First-principles data

According to vdW-DF, PtCu₂ (space group R32) has a density of states N(E) averaged over approximately EF ± 0.2 eV of 0.492 states/eV per atom.
According to BLYP, Hg₆Mo (space group Fm-3m) (remark: doubtful) has a density of states N(E) averaged over approximately EF ± 0.2 eV of 0.139 states/eV per atom.
According to GGA-PBEsol, a sheet of SnNb2Se6 (remark: doubtful) has a density of states N(E) averaged over approximately EF ± 0.2 eV of 0.324 states/eV per atom.
At the PBE+D3(BJ) level, WPF (space group P-6m2) shows a density of states N(E) averaged over approximately EF ± 0.2 eV of 0.911 states/eV per atom.
According to GGA-PBE, InNiPdSn (space group P3m1) has a density of states N(E) averaged over approximately EF ± 0.2 eV of 0.532 states/eV per atom and an average band velocity magnitude at EF of 5.577 10⁵ m/s.
At the r²SCAN level, Ge₂C₃ (space group R-3m) (in the unit cell of Si₂C₃) shows a density of states N(E) averaged over approximately EF ± 0.2 eV of 0.145 states/eV per atom.
According to GGA-PBE, Hf4Al2CN (space group P-3m1) has a density of states N(E) averaged over approximately EF ± 0.2 eV of 0.332 states/eV per atom.
At the DFT-LDA level, FeB-type HfSi (space group Pnma) (+2% uniaxial strain along [100]) shows a density of states N(E) averaged over approximately EF ± 0.2 eV of 0.243 states/eV per atom.
According to GFN1-xTB (tight binding), SnSi₄C₃Ge₂ (space group R3m) (external pressure of 4.5 GPa) has a density of states N(E) averaged over approximately EF ± 0.2 eV of 0.133 states/eV per atom.
According to DFT-LDA, AlPt₂Mn (space group Fm-3m) has a density of states N(E) averaged over approximately EF ± 0.2 eV of 0.528 states/eV per atom, an average band velocity magnitude at EF of 5.959 10⁵ m/s, a DOS spin polarization near EF of -20.71 % and a max. atomic spin moment ms of 3.600 Bohr magnetons.
According to r²SCAN, Co₅Ru (space group C2/m) ((100) in-plane biaxial strain of -3%) has a density of states N(E) averaged over approximately EF ± 0.2 eV of 0.844 states/eV per atom, a DOS spin polarization near EF of -56.42 % and a max. atomic spin moment ms of 1.892 Bohr magnetons.
At the GGA-PBE level, WCrN₂ (space group Pmm2) (remark: doubtful) shows a density of states N(E) averaged over approximately EF ± 0.2 eV of 0.647 states/eV per atom and an average band velocity magnitude at EF of 3.245 10⁵ m/s.